Simulation summary

Crystal	Space group	System	Functional	Remark	Result
Ta₅NbC₆	Pmmm	molybdenum atom occupying a tantalum lattice site (site 3 of 3), 20% Mo	PBE	-	electronic DOS in a window of about ±0.4 eV centered on the Fermi energy 0.382 states/eV per atom
TiHfCN	P4/mmm	-	PBE	-	electronic DOS in a window of about ±0.4 eV centered on the Fermi energy 0.284 states/eV per atom
TaWS₂Se₂	P6̄m2	neutral tungsten monovacancy, 24-atom cell	PBE+D3(BJ)	-	electronic DOS in a window of about ±0.4 eV centered on the Fermi energy 0.697 states/eV per atom
L10 PtPd	-	neutral platinum monovacancy, under -0.75% of biaxial strain in the (001) plane, 32-atom cell	PBE	doubtful	electronic DOS in a window of about ±0.4 eV centered on the Fermi energy 1.566 states/eV per atom
breithauptite (nickel antimonide)	-	-	r2SCAN	-	electronic DOS in a window of about ±0.4 eV centered on the Fermi energy 0.485 states/eV per atom
Pd₂Si (palladium silicide)	P6̄2m	aluminum atom occupying a silicon lattice site (site 2 of 2), 11.1% Al	PBEsol	-	electronic DOS in a window of about ±0.4 eV centered on the Fermi energy 0.243 states/eV per atom
LaCu₂Si₂	I4/mmm	palladium atom occupying a copper lattice site, 25% Pd	PBE	doubtful: the k-mesh, or the interpolation on it, may be too coarse	electronic DOS in a window of about ±0.4 eV centered on the Fermi energy 0.356 states/eV per atom
NbMoS₂Se₂	P6̄m2	neutral sulfur on the selenium site, 24-atom cell	rev-vdW-DF2	-	electronic DOS in a window of about ±0.4 eV centered on the Fermi energy 0.475 states/eV per atom
MnFeCo₃Ni₃	P4mm	palladium atom occupying a nickel lattice site (next to 4 Co, 4 Fe and 4 Ni), 16.7% Pd	LAK	-	electronic DOS in a window of about ±0.4 eV centered on the Fermi energy 0.617 states/eV per atom; spin polarisation near the Fermi level -60.09 %; total spin moment per cell 28.1 μ_B; largest atomic spin magnetic moment 3.569 μ_B
HfNbCrN₃	P3m1	sulfur atom occupying a nitrogen lattice site (next to 3 Hf and 3 Nb), 1 in 12	PBE	doubtful: the cells may differ in a second way, such as a distortion that only some of them made, so their differences needn't come from the stated change	electronic DOS in a window of about ±0.4 eV centered on the Fermi energy 0.348 states/eV per atom; spin polarisation near the Fermi level -10.56 %; total spin moment per cell 8.509 μ_B; largest atomic spin magnetic moment 2.162 μ_B
Pt3Al	I4/mcm	neutral Al vacancy, 32-atom cell	PBEsol	-	electronic DOS in a window of about ±0.4 eV centered on the Fermi energy 0.658 states/eV per atom
hexagonal ReB2	P63/mmc	-	BLYP	-	electronic DOS in a window of about ±0.4 eV centered on the Fermi energy 0.223 states/eV per atom
Zr₂N	P4₂/mnm	-	LDA	-	electronic DOS in a window of about ±0.4 eV centered on the Fermi energy 0.531 states/eV per atom
fcc aluminum	-	-	LDA	-	electronic DOS in a window of about ±0.4 eV centered on the Fermi energy 0.385 states/eV per atom
GeSSe	P3m1	phosphorus atom occupying a sulfur lattice site (site 1 of 2), 25% P	PBE+D3(BJ)	-	electronic DOS in a window of about ±0.4 eV centered on the Fermi energy 0.279 states/eV per atom
Zr₂CSn MAX phase	-	gallium atom occupying a tin lattice site, 12.5% Ga	r2SCAN	-	electronic DOS in a window of about ±0.4 eV centered on the Fermi energy 0.357 states/eV per atom